DFT results

Calculations on an unsupported (100) film with a thickness of 2.93 nm, made of AlPt in P2<sub>1</sub>3 (24 atomic layers, both faces Al/Pt-terminated and cut 0.92 Å above the next Al/Pt layer) with RPBE on rescaled r2SCAN geometries (remark: this method missed its lab check on elements' work functions) yield a work function of 4.39 eV. With rev-vdW-DF2, we obtain for AlCl adsorbed on Cu(111) (0.9 nm² cell) a work function (1.1 per nm²) of 5.25 eV, a mean Bader charge per adsorbate (1.1 per nm²) of 0.80 e, a work function (6.7 per nm²) of 4.68 eV, a mean Bader charge per adsorbate (6.7 per nm²) of 0.56 e, a work function (10.0 per nm²) of 5.08 eV and a mean Bader charge per adsorbate (10.0 per nm²) of 0.60 e. With rev-vdW-DF2, we obtain for the CH<sub>3</sub> adlayer on the Si-terminated C49-TiSi<sub>2</sub>(021) surface (a < c < b) (1.36 nm² cell) a work function (7.4 per nm²) of 3.76 eV, a mean Bader charge per adsorbate (7.4 per nm²) of -0.67 e, a work function (8.8 per nm²) of 3.67 eV and a mean Bader charge per adsorbate (8.8 per nm²) of -0.67 e. Calculations on an adlayer of atomic Zn on W(110) (1.14 nm² cell) with rev-vdW-DF2 yield a work function (18.4 per nm²) of 4.37 eV and a mean Bader charge per adsorbate (18.4 per nm²) of -0.04 e. Calculations on an unsupported (100) film with a thickness of 1.16 nm, made of Ir in Fm-3m (6 atomic layers, with 6.7 N atoms/nm² adsorbed in an ordered layer on the top face) with RPBE on rescaled r2SCAN geometries (remark: this method missed its lab check on elements' work functions) yield a work function (mean of the top and bottom faces) of 5.39 eV. Calculations on a coherent epitaxial Re film on Hf(0001) (2 monolayers) with r2SCAN+rVV10 (remark: the slab's magnetism may be an artefact) yield a work function of 4.57 eV, a shortest distance from the first layer to substrate Hf of 2.94 Å, a magnitude of the top layer's Hirshfeld spin moment per atom of 0.00 μB and a top layer's d-band centre relative to the Fermi level of -1.02 eV. Calculations on a coherent epitaxial Fe film on Re(0001) (1 monolayer) with r2SCAN+rVV10 yield a work function of 4.63 eV, a shortest distance from the first layer to substrate Re of 2.52 Å, a Bader charge per atom of the first layer of 0.11 e, a magnitude of the top layer's Hirshfeld spin moment per atom of 2.94 μB and a top layer's d-band centre relative to the Fermi level of -1.22 eV. Calculations on platinum (111) surface, bare before adsorption, with 1.2 × 10¹⁴ I atoms/cm² adsorbed (0.80 nm² cell) with r2SCAN+rVV10 (remark: r2SCAN+rVV10's magnetism here may be an artefact; this method missed its lab check on level shifts) yield a work function of 5.16 eV and a change in work function from the unmodified surface of -0.64 eV. With r2SCAN+rVV10, we obtain for one Mg atom on free-standing graphene with a four-atom vacancy (one C plus its three nearest neighbours removed) whose 6 rim atoms each carry one H (where it lands, in a periodic sheet of 74 atoms) a work function (on the atom's side) of 4.22 eV. With PBEsol on rescaled r2SCAN geometries, we obtain for a suspended 0.49 nm diameter [100]-oriented nanowire of TaP in I4<sub>1</sub>md (4 atoms per repeat, as Ta2P2) (remark: this method missed its lab check on elements' work functions; counted from a Fermi level inside its gap) a work function of 4.24 eV. With rev-vdW-DF2, we obtain for NO adlayer on the Al/Ni-terminated NiAl(110) surface (0.94 nm² cell) (remark: at best metastable in rev-vdW-DF2) a work function (12.8 per nm²) of 6.83 eV and a mean Bader charge per adsorbate (12.8 per nm²) of -0.87 e. Calculations on a coherent epitaxial Pd film on Cu(110) (2 monolayers) with r2SCAN+rVV10 yield a work function of 5.03 eV, a shortest distance from the first layer to substrate Cu of 2.57 Å, a Bader charge per atom of the first layer of -0.16 e, a magnitude of the top layer's Hirshfeld spin moment per atom of 0.00 μB and a top layer's d-band centre relative to the Fermi level of -1.81 eV. With r2SCAN, we obtain for an unsupported (100) film with a thickness of 1.94 nm, made of AlRu in Pm-3m (13 atomic layers, both faces Al-terminated) (remark: this method missed its lab check on elements' work functions) a work function of 3.17 eV. Calculations on an adlayer of cod on Si-terminated PtSi(011) (axes b < a < c) (1.58 nm² cell, cod: 1,5-cyclooctadiene) with rev-vdW-DF2 (remark: the surface itself rearranges; a forced packing, past saturation) yield a work function (4.4 per nm²) of 3.72 eV and a mean Bader charge per adsorbate (4.4 per nm²) of -0.69 e. With r2SCAN+rVV10, we obtain for single Ir atom on S-deficient freestanding monolayer 1T-TiS<sub>2</sub>, with a closest pair of S atoms removed from the top and bottom surfaces (where it lands, in a periodic sheet of 46 atoms) a work function (on the atom's side) of 5.58 eV. With RPBE//r2SCAN+rVV10, we obtain for molybdenum (100) surface, bare before adsorption, with 10.1 × 10¹⁴ S atoms/cm² adsorbed (0.79 nm² cell) (remark: r2SCAN+rVV10 missed its lab check on level shifts; r2SCAN+rVV10's magnetism here may be an artefact) a work function of 4.51 eV and a change in work function from the unmodified surface of 0.61 eV. With rev-vdW-DF2, we obtain for CO adlayer on the Co/Si-terminated CoSi(100) surface (1.17 nm² cell) a work function (0.9 per nm²) of 5.02 eV, a mean Bader charge per adsorbate (0.9 per nm²) of -0.23 e, a work function (3.4 per nm²) of 5.53 eV, a mean Bader charge per adsorbate (3.4 per nm²) of -0.22 e, a work function (5.1 per nm²) of 5.75 eV and a mean Bader charge per adsorbate (5.1 per nm²) of -0.21 e. With r2SCAN+rVV10, we obtain for single Al atom on suspended graphene with one C vacancy and N substituted at all 3 rim sites (where it lands, in a periodic sheet of 71 atoms) a work function (on the atom's side) of 3.65 eV. With rev-vdW-DF2, we obtain for O adlayer on the Ru(0001) surface (1.02 nm² cell) a work function (7.9 per nm²) of 6.06 eV, a mean Bader charge per adsorbate (7.9 per nm²) of -0.81 e, a work function (9.8 per nm²) of 6.38 eV, a mean Bader charge per adsorbate (9.8 per nm²) of -0.78 e, a work function (11.8 per nm²) of 6.48 eV and a mean Bader charge per adsorbate (11.8 per nm²) of -0.76 e. Calculations on initially bare TiN(100), after adsorbing 16.8 Cl per nm² (0.71 nm² cell) with RPBE//r2SCAN+rVV10 (remark: a rebuilt layer, which a real surface needn't reach; the slab may be too thin) yield a work function of 6.01 eV and a change in work function from the unmodified surface of 3.37 eV. With r2SCAN+rVV10, we obtain for pseudomorphic Ta on Pd(100) (2 monolayers) (remark: the slab's magnetism may be an artefact) a work function of 5.12 eV, a shortest distance from the first layer to substrate Pd of 2.79 Å, a Bader charge per atom of the first layer of 0.62 e, a magnitude of the top layer's Hirshfeld spin moment per atom of 0.00 μB and a top layer's d-band centre relative to the Fermi level of 1.11 eV. Calculations on CN adsorbed on Rh(211) (1.07 nm² cell) with rev-vdW-DF2 yield a work function (5.6 per nm²) of 6.73 eV, a mean Bader charge per adsorbate (5.6 per nm²) of -0.56 e, a work function (7.5 per nm²) of 7.20 eV, a mean Bader charge per adsorbate (7.5 per nm²) of -0.53 e, a work function (8.4 per nm²) of 7.28 eV and a mean Bader charge per adsorbate (8.4 per nm²) of -0.52 e. With rev-vdW-DF2, we obtain for I/RhSi(011) with Si termination (MnP-type, b < a < c setting) (1.58 nm² cell) a work function (10.1 per nm²) of 4.95 eV and a mean Bader charge per adsorbate (10.1 per nm²) of -0.16 e. Calculations on an adlayer of CH<sub>3</sub>C on the Al-terminated (110) surface of Al<sub>3</sub>Ta (1.4 nm² cell) with rev-vdW-DF2 yield a work function (0.7 per nm²) of 4.04 eV, a mean Bader charge per adsorbate (0.7 per nm²) of -1.77 e, a work function (2.9 per nm²) of 4.04 eV, a mean Bader charge per adsorbate (2.9 per nm²) of -1.77 e, a work function (4.3 per nm²) of 3.96 eV and a mean Bader charge per adsorbate (4.3 per nm²) of -1.78 e.